Calculated properties

Crystal; Space group; Functional; Result
MnInF3; P-1; HSE06; magnitude of the largest Mn magnetic moment within atomic spheres 4.23 μ_B
CoSn2; C2/m; r2SCAN; density of states at the Fermi level with spin-orbit coupling 0.41 per eV per atom
InGa4Al; C2/m; r2SCAN; "modulus of the aluminum nuclear quadrupole coupling e²Qq/h 1.04 MHz; maximum aluminum nuclear quadrupole resonance (NQR) frequency 0.276 MHz"
InSnSe2; I4mm; r²SCAN+rVV10; density of states at the Fermi level with spin-orbit coupling 0.29 per eV per atom
Mn3RuN; Pmmm; r2SCAN; "occupation n_3d per Mn atom 5.5; DOS-weighted average of E − EF over occupied Mn 3d states -3.07 eV; occupation n_4d per Ru atom 7.5; DOS-weighted average of E − EF over occupied Ru 4d states -2.40 eV; occupation n_2p per N atom 4.4; DOS-weighted average of E − EF over occupied N 2p states -5.84 eV"
Pt5Ag2ZnB2; P4/mbm; r2SCAN; "plasma frequency ωp 4.39 eV; rms electron group velocity at EF 6.11 ×10⁵ m/s; ρλ 16.8 ×10⁻¹⁶ Ω m²; ħω_p,min 3.81 eV; largest intraband plasma frequency 5.36 eV; best-axis ρλ 11.1 ×10⁻¹⁶ Ω m²"
Ni4Rh; I4/mmm; r2SCAN; "plasma frequency ωp 6.82 eV; rms electron group velocity at EF 4.31 ×10⁵ m/s; ρλ 5.46 ×10⁻¹⁶ Ω m²; ħω_p,min 6.18 eV; largest intraband plasma frequency 7.11 eV; best-axis ρλ 4.83 ×10⁻¹⁶ Ω m²"
monoclinic Li3Fe2(PO4)3; -; HSE06; theoretical VBM–CBM gap 3.97 eV
Cu2HgGeSe3S; Cm; r2SCAN; "ratio of bulk modulus to shear modulus 2.60; longitudinal elastic wave velocity (vl) 4.01 km s⁻¹; transverse wave speed cT 2.02 km s⁻¹; Debye-averaged speed of sound 2.27 km s⁻¹; Debye temperature 240 K; minimum phonon thermal conductivity 0.56 W/(m·K)"
PbAc2NiO6; C2/m; r²SCAN+U; atomic volume 14.1 Å³ per atom
SrAgRhF6; P312; r2SCAN; "ratio of bulk modulus to shear modulus 3.89; longitudinal elastic wave velocity (vl) 4.10 km s⁻¹; transverse wave speed cT 1.79 km s⁻¹; Debye-averaged speed of sound 2.03 km s⁻¹; Debye temperature 240 K; minimum phonon thermal conductivity 0.68 W/(m·K)"
YbCoGeH; P4/nmm; HSE06; theoretical VBM–CBM gap 0.00 eV
Ag6Zn5Ga; Cmmm; r2SCAN; K0 105 GPa
NaY(NH2)4; Cc; r²SCAN shifted to the HSE06 gap; "long-wavelength index of refraction 1.67; optical dielectric constant 2.80; n(589 nm) 1.70; birefringence Δn at long wavelengths 0.033; birefringence value (Δn) at λ = 589 nm 0.042; constringence 35"
Hf2VPt; P4/mmm; r2SCAN; "Im ε_inter at ħω = 0.5 eV 52; Im ε_inter at ħω = 0.75 eV 33; Im ε_inter at ħω = 1 eV 23; Im ε_inter at ħω = 1.25 eV 18; Im ε_inter at ħω = 1.5 eV 21; Im ε_inter at ħω = 2 eV 22"
BaLa2GeN4; Cmcm; r²SCAN with spin–orbit coupling; "hole-band spin splitting 0.00 meV; valence-band spin-splitting constant 0.00 eV Å; spin-orbit-induced spin splitting in the conduction band 0.00 meV; conduction-band spin-splitting coefficient α 0.00 eV Å"
CoCrGeO6; P42nm; r²SCAN+U; atomic volume 9.1 Å³ per atom
Ba2ScNbS6; R-3m; r²SCAN shifted to the HSE06 gap; "theoretical absorption onset energy minus bandgap 0.51 eV; direct-transition absorption onset at α = 10 × 10⁴ cm⁻¹ 1.61 eV; optical absorption coefficient for vertical transitions at a wavelength of 589 nm 40 per μm; theoretical maximum power conversion efficiency of a 0.5 μm thick solar cell from direct absorption 14.6 %"
La3CoGaS7; P63; r2SCAN; "band center ε_4s − E_VBM of occupied Ga states -7.80 eV; occupation n_4p per Ga atom 1.7; occupation n_3p per S atom 4.7; band center ε_3p − E_VBM of occupied S states -2.31 eV"
AgGa(SO4)2; C2/m; r2SCAN; K0 55 GPa
KSr2LaTe4; P2/m; r²SCAN+rVV10 shifted to the HSE06 gap; "refractive index at 589 nm at 41° to the c axis 2.65; RI at 589 nm (along b) 2.71; refractive index at 589 nm for light polarized at 22° to a 2.82"
La2Pt3AgAs4; P-4m2; r2SCAN; "optical dielectric constant (real part, 633 nm) 5.5; Im(ε) at 633 nm 14"
Ho3Cu4Si4; Immm; r2SCAN; ΔEf -0.69 eV atom⁻¹
Sr2SbO2Te2; C2/m; r²SCAN+rVV10; "Im ε_inter at ħω = 0.5 eV 0.00; Im ε_inter at ħω = 0.75 eV 0.04; Im ε_inter at ħω = 1 eV 0.13; Im ε_inter at ħω = 1.25 eV 0.56; Im ε_inter at ħω = 1.5 eV 3.3; Im ε_inter at ħω = 2 eV 6.9"
Tl2ErYS4; P2/m; r²SCAN+rVV10; "hole effective mass perpendicular to the ab plane 0.20 m₀; a-axis hole mass mh,a 0.62 m₀; b-axis hole effective mass 0.62 m₀"
MoFeP; Pnma; r2SCAN; "PDOS(EF) of molybdenum 4d orbitals per eV per atom of Mo 0.52; PDOS(EF) of iron 3d orbitals per eV per atom of Fe 0.50; PDOS(EF) of phosphorus 3p orbitals per eV per atom of P 0.034"
Na5WO4N; Cmc21; r2SCAN; electron band mass 2.20 m₀
Ti2MoTe6; C2/m; r²SCAN+rVV10; density of states at the Fermi level with spin-orbit coupling 0.36 per eV per atom
Rb2LaCeSe4; P2/m; r²SCAN+rVV10; net magnetic moment μ 0.00 μ_B/atom
YAgAl2; R-3m; r2SCAN; DOS at EF 0.51 per eV per atom
BiCrIrO6; P42nm; r²SCAN+U; theoretical energy gap including spin-orbit interaction 0.00 eV
RaN; C2/m; r²SCAN+rVV10; splitting between the top valence band and the next same-spin band 0.04 eV